First-principles data

1. γ-SeO2 in Pmc21: r2SCAN+rVV10 E_form -0.75 eV per atom; vs expt.: SeO2 (P42/mbc): formation enthalpy = -230 kJ/mol (298 K)
2. Li3Pd2H7 in I4/mmm: r2SCAN meta-GGA net magnetic moment μ 0.00 μ_B/atom
3. wurtzite aluminium nitride, temperature: 300, grain: 20: r2SCAN meta-GGA c-axis κ_lat at 300 K from first-principles Boltzmann transport (r²SCAN) 311.42 W m-1 K-1; vs expt.: thermal conductivity = 180 W/(m K) (substrate ceramic)
4. Ba2ScIrO6 in Fm-3m: r2SCAN meta-GGA computed E_gap 0.00 eV
5. La2ZnSiO6 in P-1: DFT (PBEsol) incompressibility 75 GPa
6. K2Ti4O9 in P21/m: r2SCAN+U cell volume per atom 14.0 Å3/atom
7. RbBaSb in P63/mmc: r2SCAN+rVV10 computed minimum vertical gap between the valence and conduction bands 1.03 eV
8. Al2Si2O7 in Fdd2: r2SCAN meta-GGA modulus of rigidity (G) 88 GPa, Young modulus 225 GPa
9. La4Ge3 in I-43d: r2SCAN meta-GGA modulus of rigidity (G) 30 GPa, Young modulus 76 GPa
10. CsNa2Sn3Sb3 in P3m1: r2SCAN+rVV10 cell volume per atom 34.4 Å3/atom
11. GdAgTi2O6 in Cmc2_1: r2SCAN meta-GGA cell volume per atom 11.6 Å3/atom
12. Hf5Tc3O in P4/mmm: DFT (PBEsol) cell volume per atom 16.2 Å3/atom
13. ordered ZnGe0.5Si0.5As2 in I-4, (110) facet: r2SCAN meta-GGA surface formation energy 0.74 J m-2
14. Ca2BeH2F4 in I-42m: r2SCAN+rVV10 E_form -2.74 eV per atom
15. CaV2O5 in Pmmn, temperature: 300: Boltzmann equation in r2SCAN+U (remark: without scattering by spins) κl,avg (300 K, phonon BTE, r2SCAN+U) 6.33 W m-1 K-1, lattice thermal conductivity κl along the lowest-conductivity direction, calculated with r²SCAN+U at 300 K 4.27 W m-1 K-1, lattice thermal conductivity anisotropy κ_max/κ_min at 300 K (r2SCAN+U) 1.9
16. Cu2AgSnP7 in P2_1/m, temperature: 600, bands: hse06, carriers: electrons, doping: 19: AMSET without the carriers' screening of phonons (r2SCAN's bands fitted to HSE06's, with spin-orbit coupling) ratio of POP to total scattering rate for electrons in the pristine crystal at T = 600 K 76 %, electron POP scattering rate at 600 K (undoped crystal) 12.5 per ps, electron conductivity σn at 600 K (10¹⁹ electrons/cm³, AMSET) 180 S/cm, Seebeck coefficient calculated with AMSET at 600 K and an electron concentration of 10¹⁹ cm⁻³ -435 μV/K
17. Sc8C3S5 in R-3m, spin-orbit: if heavy: r2SCAN meta-GGA phonon-limited resistivity at 300 K along the most conductive direction (r2SCAN, with any spin-orbit correction) 22.47 μΩ·cm, resistivity along the most resistive direction divided by that along the least resistive (r²SCAN, any spin-orbit correction included) 1.01, phonon-limited resistivity at 77 K from the Ziman formula (r2SCAN, including any spin-orbit correction) 1.61 μΩ·cm, phonon-limited (1/ρ)(dρ/dT) at T = 300 K 0.442 % per K, Drude relaxation time at 300 K (r2SCAN, with any spin-orbit correction) 16.6 fs, Drude plasma frequency from r2SCAN, SOC-corrected where applicable 3.61 eV
18. beryllium telluride (BeTe) in P6_3mc: strained cells' stresses (r2SCAN) longitudinal elastic stiffness given to AMSET 116 GPa
19. HfCr6Ge5As in Pm, double counting: fixed, bands: r2scan, kelvin: 600: r2SCAN+DMFT at 600 K with a fixed double counting (remark: with mostly assumed scattering) paramagnetic PF (DMFT, 600 K) 0.0 μW/(cm K²)
20. Ti4SnTe in I4mm, (001) facet: r2SCAN+rVV10 surface formation energy 1.09 J m-2
21. Zr3S2 in P6_3/mmc, (10-13) facet: r2SCAN meta-GGA surface formation energy 1.75 J m-2
22. face-centered cubic neodymium: r2SCAN+rVV10 E_form 0.01 eV per atom
23. BaBiO3 in Pm-3m: r2SCAN meta-GGA modulus of rigidity (G) 65 GPa, Young modulus 165 GPa
24. MgCd2As2 in I41/acd, temperature: 300: Boltzmann equation in r2SCAN r2SCAN BTE lattice thermal conductivity at 300 K, averaged over x, y and z 0.75 W m-1 K-1, smallest eigenvalue of the κL tensor at 300 K (r2SCAN-BTE) 0.65 W m-1 K-1, κL anisotropy (max/min) at 300 K from the r²SCAN phonon BTE 1.21, mean relative phonon linewidth at 300 K (r2SCAN) 3.7 %, off-diagonal share of κ_lat at 300 K with the r2SCAN meta-GGA 33 %